{"formula": "erbium(III) iodide (ErI₃)", "sg": "C2/m, no. 12", "xc": "r2SCAN+rVV10 shifted to the HSE06 gap", "zero-frequency electronic refractive index": 2.09, "ε_inf": 4.36, "n(589 nm)": 2.18, "long-wavelength birefringence": 0.035, "birefringence at a wavelength of 589 nm": 0.047, "Abbe coefficient": 16}
{"formula": "AcZnIO6", "sg": "P312", "xc": "r2SCAN shifted to the HSE06 gap", "zero-frequency electronic refractive index": 1.85, "ε_inf": 3.42, "n(589 nm)": 1.87, "long-wavelength birefringence": 0.005, "birefringence at a wavelength of 589 nm": 0.006, "Abbe coefficient": 46}
{"formula": "Mn1 Se2 Zn1", "sg": "R3m, no. 160", "xc": "r2SCAN shifted to the HSE06 gap", "zero-frequency electronic refractive index": 2.43, "ε_inf": 5.91, "n(589 nm)": 2.60, "long-wavelength birefringence": 0.032, "birefringence at a wavelength of 589 nm": 0.043, "direct absorption edge (α = 1 μm⁻¹) [eV]": 2.69}
{"formula": "Gd2 O5 Pd1 Ra1", "sg": "P4/mbm, no. 127", "xc": "r2SCAN shifted to the HSE06 gap", "zero-frequency electronic refractive index": 2.19, "ε_inf": 4.80, "n(589 nm)": 2.25, "long-wavelength birefringence": 0.078, "birefringence at a wavelength of 589 nm": 0.097, "Abbe coefficient": 28}
{"formula": "LiScZrS4", "sg": "Imma", "xc": "r2SCAN shifted to the HSE06 gap", "zero-frequency electronic refractive index": 2.55, "ε_inf": 6.48, "n(589 nm)": 2.86, "long-wavelength birefringence": 0.102, "birefringence at a wavelength of 589 nm": 0.212, "direct absorption edge (α = 1 μm⁻¹) [eV]": 2.11}
{"formula": "BaAu2GeS4", "sg": "I222", "xc": "r2SCAN+rVV10 shifted to the HSE06 gap", "zero-frequency electronic refractive index": 2.53, "ε_inf": 6.43, "n(589 nm)": 2.73, "long-wavelength birefringence": 0.141, "birefringence at a wavelength of 589 nm": 0.150, "direct absorption edge (α = 1 μm⁻¹) [eV]": 2.79}
{"formula": "Ag2MgMn2O6", "sg": "R-3", "xc": "r2SCAN+U shifted to the HSE06 gap", "zero-frequency electronic refractive index": 2.44, "ε_inf": 5.97, "n(589 nm)": 2.66, "long-wavelength birefringence": 0.037, "birefringence at a wavelength of 589 nm": 0.048, "direct absorption edge (α = 1 μm⁻¹) [eV]": 2.65}
{"formula": "Bi3 I2 O4 Tl1", "sg": "Amm2, no. 38", "xc": "r2SCAN shifted to the HSE06 gap", "zero-frequency electronic refractive index": 2.48, "ε_inf": 6.14, "n(589 nm)": 2.65, "long-wavelength birefringence": 0.150, "birefringence at a wavelength of 589 nm": 0.200, "direct absorption edge (α = 1 μm⁻¹) [eV]": 3.00}
{"formula": "Hf1 Mg1 O4 Zn1", "sg": "Imma, no. 74", "xc": "r2SCAN shifted to the HSE06 gap", "zero-frequency electronic refractive index": 1.89, "ε_inf": 3.57, "n(589 nm)": 1.92, "long-wavelength birefringence": 0.070, "birefringence at a wavelength of 589 nm": 0.074, "Abbe coefficient": 44}
{"formula": "C₆H₁₂N₂O₃", "sg": "P1̄, no. 2", "xc": "r2SCAN+rVV10 shifted to the HSE06 gap", "zero-frequency electronic refractive index": 1.60, "ε_inf": 2.57, "n(589 nm)": 1.62, "long-wavelength birefringence": 0.120, "birefringence at a wavelength of 589 nm": 0.130, "Abbe coefficient": 54}
{"formula": "rutile vanadium dioxide", "sg": "P4₂/mnm, no. 136", "xc": "r2SCAN+U shifted to the HSE06 gap", "zero-frequency electronic refractive index": 2.71, "ε_inf": 7.32, "n(589 nm)": 3.12, "long-wavelength birefringence": 0.150, "birefringence at a wavelength of 589 nm": 0.322, "direct absorption edge (α = 1 μm⁻¹) [eV]": 2.17, "expt.": "electronic permittivity 9 (rutile, along c, 353 K, metallic phase, free-carrier contribution excluded, infrared lattice modes); VO2 (P42/mnm): refractive index 2.16 (film, at 1540 nm, metallic state, above the transition near 61 C, spectroscopic ellipsometry)"}
{"formula": "Cl8 Fe1 In2", "sg": "C2/m, no. 12", "xc": "r2SCAN+U+rVV10 shifted to the HSE06 gap", "zero-frequency electronic refractive index": 1.77, "ε_inf": 3.13, "n(589 nm)": 1.81, "long-wavelength birefringence": 0.085, "birefringence at a wavelength of 589 nm": 0.096, "Abbe coefficient": 27}